{"compound": "rhombohedral NiHgF6", "space_group": "R-3", "method": "r2SCAN+U", "electron density of states mass [m_e]": 8.8, "effective density of conduction states at 300 K [per cm³]": 6.5e+20, "distance to the next conduction band [eV]": 0.30, "hole mass [m_e]": 5.2, "hole density of states mass [m_e]": 10, "effective density of valence states at 300 K [per cm³]": 8.5e+20}
{"compound": "orthorhombic In5NbSc6", "space_group": "Cmmm", "method": "DFT-r2SCAN", "states at the Fermi level [per eV per atom]": 0.73}
{"compound": "monoclinic ZnN4H8Te", "space_group": "P21", "method": "r2SCAN+rVV10", "energy above hull [meV/atom]": 157, "cohesive energy [eV/atom]": 3.21, "density [g/cm³]": 2.95, "formation energy with spin-orbit coupling [eV/atom]": -0.200}
{"compound": "orthorhombic Mo2Sr2O5N", "space_group": "Pmmm", "method": "r2SCAN+U", "states at the Fermi level per eV per atom of its element (Sr 4d)": 0.037, "states at the Fermi level per eV per atom of its element (Mo 4d)": 0.57, "states at the Fermi level per eV per atom of its element (O 2p)": 0.12, "states at the Fermi level per eV per atom of its element (N 2p)": 0.11}